Simulation summary

PtMg2Sr(0 0 1) slab (space group Cmcm), 8.1 Å film; PET-MAD-S 1.6 (machine-learned potential); surface energy: 0.72 J/m²
Ni8Co3Fe(10-10) slab (space group P-31m), 3.7 Å film; PBEsol; surface energy: 2.80 J/m²
Pd5V4(0 0 1) slab (space group I4/mmm), 7.4 Å film; r2SCAN; surface energy: 1.97 J/m²
Hg2Cd3Se2Te3(0 1 0) slab (space group Cm), 4.5 Å film; PBEsol; surface energy: 0.19 J/m²
layered LiRhO2 (space group R-3m), (11-20) surface, 7.6 Å film; r2SCAN; surface energy: 2.34 J/m²
Pd4Ti(0 0 1) slab (space group I4/m), 7.7 Å film; HSE06 (remark: doubtful: it includes the strain energy of another functional's geometry); surface energy: 1.61 J/m²
LuB12 (space group Fm-3m), (001) surface, 11.1 Å film; rev-vdW-DF2 (remark: doubtful: it includes the strain energy of another functional's geometry); surface energy: 4.09 J/m²
Hf2Au3 (space group P4/nmm), (100) surface, 3.5 Å film; r2SCAN; surface energy: 1.71 J/m²
YSi2 (space group P6/mmm), (10-11) surface, 13.1 Å film; HISS (remark: doubtful: it includes the strain energy of another functional's geometry); surface energy: 0.60 J/m²
CuPt2Co2(1 1 0) slab (space group Imm2), 8.5 Å film; PET-OMat-S (machine-learned potential); surface energy: 1.61 J/m²
Sn2Al2La3(0 1 0) slab (space group Immm), 6.8 Å film; r2SCAN; surface energy: 1.16 J/m²
Cu2NaKTe2(11-20) slab (space group P-3m1), 8.8 Å film; MACE-MPA-0 (machine-learned potential); surface energy: 0.36 J/m²
AlWNbTi(1 1 0) slab (space group P4mm), 11.5 Å film; rev-vdW-DF2 (remark: doubtful: it includes the strain energy of another functional's geometry); surface energy: 2.49 J/m²
Al2InBAs4(11-20) slab (space group R3m), 3.9 Å film; PET-OMAD-S (machine-learned potential); surface energy: 0.44 J/m²
Sn2La5Ge(0 1 0) slab (space group Pbam), 6.3 Å film; PBEsol; surface energy: 0.97 J/m²
FrAt (space group Pm-3m), (110) surface, 9.9 Å film; PBEsol; surface energy: 0.12 J/m²
Ba2MgF6 (space group I4/mmm), (100) surface, 4.0 Å film; r²SCAN+SOC (remark: doubtful: it includes the strain energy of another functional's geometry); surface energy: 0.46 J/m²
Al2Ga3As5(1 0 0) slab (space group I-4m2), 4.0 Å film; SevenNet-l3i5 (machine-learned potential); surface energy: 0.49 J/m²
SnRuLa3(0 1 0) slab (space group P2_1/m), 10.9 Å film; HISS (remark: doubtful: it includes the strain energy of another functional's geometry); surface energy: 0.93 J/m²
HfZrCTe (space group P-3m1), (11-20) surface, 8.7 Å film; r2SCAN; surface energy: 1.64 J/m²
Hf2Sb(0 0 1) slab (space group I4/mmm), 4.7 Å film; PBEsol; surface energy: 2.39 J/m²
Ti2Zr3Mg(1 1 0) slab (space group P4/mmm), 8.5 Å film; SevenNet-l3i5 (machine-learned potential); surface energy: 1.04 J/m²
VNiGe (space group Pnma), (001) surface, 3.5 Å film; PET-OMat-S (machine-learned potential); surface energy: 1.79 J/m²
Pt4Ni3Ga (space group I4/mmm), (100) surface, 7.7 Å film; PBEsol; surface energy: 2.25 J/m²